Calculated properties

amorphous SiO2 with 4.1 Si-CH3 per nm², RuO4 adsorbed, 1.45 nm² cell by transition-state theory on HSE06-D3(BJ)//r2SCAN+rVV10 (remark: not checked against measurements; a lower, reacted state exists; one patch of a glass that a learned potential made; the slab may have a lower form) -> Arrhenius desorption activation energy of the intact molecule at 250 °C 0.54 eV, log10 of the molecular desorption rate constant in s⁻¹ at 150 °C 8.8, log10 of the molecular desorption rate constant in s⁻¹ at 250 °C 10.1, log10 of the molecular desorption rate constant in s⁻¹ at 350 °C 10.9, log10 of the molecular desorption rate constant in s⁻¹ at 450 °C 11.5